HSE06 gives MnO (Cm) a net spin moment of 0.00 μB/atom. GGA-PBEsol predicts that Ag6Si (R-3m) has a volume of 16.4 Å³/atom. HSE06 gives Mg3Zn3S2Se4 (Cm) a theoretical Eg^dir of 3.051 eV. optB88-vdW predicts that Ag2TeI6 (R-3) has an orientationally averaged effective hole mass (harmonic average) of 0.984 mₑ, a shear modulus (VRH average) of 7.31 GPa, a Hill-averaged Young's modulus of 19.25 GPa, a c11 of 32.99 GPa and a c12 of 14.87 GPa. GGA-PBEsol predicts that CoNiP (P4/nmm) (-3% biaxial strain in the (100) plane) has a strain energy per atom of 24.18 meV/atom and an avg. in-plane stress (+ = tension) of -12.89 GPa. MACE-MPA-0+D3(BJ) (machine-learned potential) gives C3H20Cl2N2O5Pt (P-1) (at 1 GPa) (remark: without LO-TO splitting) a highest phonon wavenumber at q = 0 (without LO–TO splitting) of 3679 cm^-1. r²SCAN predicts that Hf2Ru2SiGe3 (Amm2) has an E_f of -0.43 eV/atom. HSE06 predicts that La2CuN3 (Immm) (+2.4% biaxial strain in the (100) plane) has a theoretical energy gap of 0.00 eV. r²SCAN predicts that V7Mo (P4/mmm) has a density of states within about 0.2 eV of the Fermi energy of 1.496 states/eV per atom. r²SCAN gives Sc2HfZr2Co2 (P1) (+1% uniaxial strain along [100]) a volume of 19.5 Å³/atom. r²SCAN predicts that In2Al5As4Sb3 (R3m) (on the lattice of Ga2Al5As4Sb3) has a mean NN distance of 2.488 Å and a ⟨d⟩ from the In site to its 4 NNs of 2.658 Å. GGA-PBEsol predicts that NiAu5Ga2Bi2 (P3m1) has a volume of 20.5 Å³/atom.